Ni-terminated δ-Ni$_{2}$Si(100) slab with S in a subsurface interstitial position, lattice parameters ordered b < a < c, 1.9 atoms nm⁻² S, minimum-energy site 2.15–4.3 Å into the slab by BEEF-vdW on rescaled rev-vdW-DF2 geometries (remark: the same calculation in rev-vdW-DF2 missed its lab check on pure metals; a host atom moved far off its site; metastable, as a structure with a displaced host atom lies over 1 eV lower) => energy relative to S on the surface 5.46 eV